Computed values

Q: What does r2SCAN give for the 197Au Mössbauer spectrum of Ta2NbAu2 (I4/mmm)?
A: The gold quadrupole splitting Δ is -1.28 mm/s, the V$_{zz}$ at the Au nucleus is -12.1 ×10²¹ V/m² and the asymmetry parameter of the electric field gradient at Au is 0.00.

Task: estimate the r2SCAN with HSE06 band edges result for Mg substituting for Ga in Zn$_3$InGaO$_6$ (R3m) (at the chemical potential limit most favorable to the defect).
Answer: formation energy with the Fermi level at midgap 0.60 eV

Task: estimate the r2SCAN with HSE06 band edges result for a Ti-on-Hf antisite in ordered Hf$_{0.5}$Ti$_{0.5}$O$_2$ (P-1).
Answer: zero-phonon line energy E$_{ZPL}$ for capture of a hole by the defect with charge -1 4.01 eV

Task: estimate the r2SCAN result for TiPtZn (Cmcm).
Answer: V$_{zz}$ at the Pt nucleus -13.2 ×10²¹ V/m² and asymmetry parameter of the electric field gradient at Pt 0.17

Q: What does r2SCAN give for the Mössbauer hyperfine parameters of 193Ir in Zr$_3$Nb$_2$Ir$_3$ (P6$_3$/mcm)?
A: The iridium quadrupole splitting Δ is -0.53 mm/s, the V$_{zz}$ at the Ir nucleus is -3.04 ×10²¹ V/m² and the asymmetry parameter of the electric field gradient at Ir is 0.88.

Task: estimate the r2SCAN+rVV10 result for the Mössbauer hyperfine parameters of 197Au in BaAu$_2$SnSe$_4$ (C222$_1$).
Answer: gold quadrupole splitting Δ -4.40 mm/s, V$_{zz}$ at the Au nucleus -41.2 ×10²¹ V/m² and asymmetry parameter of the electric field gradient at Au 0.20

Task: estimate the r2SCAN result for YMnIrSi$_2$ (I-4m2).
Answer: V$_{zz}$ at the Ir nucleus 2.40 ×10²¹ V/m², asymmetry parameter of the electric field gradient at Ir 0.24, magnitude of e²qQ/h at the Ir site 47.4 MHz, highest zero-field quadrupole resonance frequency of the Ir nuclei 23.9 MHz and asymmetry parameter of the electric field gradient at Si 0.68

Task: estimate the r2SCAN+rVV10 shifted to the HSE06 gap result for MoO2Br2 (Pmm2).
Answer: direct-transition absorption coefficient α(589 nm) 21 per μm

Q: What does r2SCAN give for Cr$_2$RhC (R-3m)?
A: The paramagnetic Curie–Weiss temperature is -639 K.

Task: estimate the r2SCAN+U+rVV10 result for Mn$_2$IrBr$_8$ (C2/m).
Answer: DOS at E$_F$ with SOC 0.15 per eV per atom

Task: estimate the r2SCAN+rVV10 with HSE06 band edges result for a F-43m GaAs(110)/Pbca PdSe$_2$(001) heterostructure.
Answer: E$_c$(GaAs) - E$_c$(PdSe$_2$) 0.83 eV

Task: estimate the r2SCAN+SOC result for GeV$_2$O$_4$F$_2$ (Pnma).
Answer: anisotropy constant K 0.12 MJ/m³ and magnetocrystalline anisotropy energy 0.038 meV per magnetic atom

Task: estimate the HSE06 result for Ag$_2$P$_3$O$_9$ (P6$_3$/mcm).
Answer: largest sphere-integrated Ag moment magnitude 0.31 Bohr magnetons

Task: estimate the r2SCAN result for the Mössbauer hyperfine parameters of 197Au in Zr$_2$AuZn$_2$ (C2/m).
Answer: gold quadrupole splitting Δ 3.14 mm/s, V$_{zz}$ at the Au nucleus 29.5 ×10²¹ V/m² and asymmetry parameter of the electric field gradient at Au 0.12

Q: What does r2SCAN+rVV10 give for monoclinic FePtTe₄ (P2/m, #10)?
A: The V$_{zz}$ at the Pt nucleus is 5.83 ×10²¹ V/m² and the asymmetry parameter of the electric field gradient at Pt is 0.78.

Q: What does r2SCAN give for CoIrSb$_2$ (P-3m1)?
A: The magnitude of e²qQ/h at the Ir site is 262 MHz and the highest zero-field quadrupole resonance frequency of the Ir nuclei is 131 MHz.

Q: What does r2SCAN with HSE06 band edges give for a Ca-on-Ba antisite in Ba$_3$Ca$_2$Si$_2$N$_6$ (C2/c) (Wyck. 4e, frac. coords 0 0.1 0.25, defect's lowest-energy growth limit)?
A: The formation energy E$_f$ of the defect with charge +1 for a Fermi level at the top of the valence band is 0.12 eV and the formation energy E$_f$ of the defect with charge 0 for a Fermi level at the top of the valence band is 0.32 eV.

Task: estimate the GW (G₀W₀@r2SCAN) result for BaLaAlO$_4$ (P2$_1$2$_1$2$_1$).
Answer: computed lowest direct bandgap 6.77 eV, computed E$_g$ (with SOC) 6.76 eV and computed lowest direct bandgap including spin-orbit interaction 6.76 eV

Task: estimate the r2SCAN result for Ca4Zn2N (I41/amd).
Answer: V$_{zz}$ at the N nucleus -0.23 ×10²¹ V/m², asymmetry parameter of the electric field gradient at N 0.22, magnitude of e²qQ/h at the N site 0.112 MHz and highest zero-field quadrupole resonance frequency of the N nuclei 0.090 MHz

Q: What does r2SCAN+SOC give for MnIr$_3$Al$_2$ (P4/mmm)?
A: The anisotropy constant K is -0.54 MJ/m³ and the magnetocrystalline anisotropy energy is -0.28 meV per magnetic atom.

Task: estimate the r2SCAN result for Ca$_8$Ir$_2$Au (Cm).
Answer: magnitude of e²qQ/h at the Au site 137 MHz and highest zero-field quadrupole resonance frequency of the Au nuclei 78.9 MHz

Task: estimate the r2SCAN+rVV10 result for a Bi(0001)/La$_2$O$_3$(0001) stack.
Answer: equilibrium interfacial distance d$_0$ 2.99 Å

Task: estimate the r2SCAN result for CuMgMn$_4$O$_8$ (P1).
Answer: paramagnetic Curie–Weiss temperature -169 K

Q: What does r2SCAN+U give for RbVO(PO$_4$) (rubidium vanadyl phosphate) (P2$_1$2$_1$2$_1$) (T = 300 K)?
A: The lattice thermal conductivity κ$_L$ in the a direction is 1.3 W/m-K.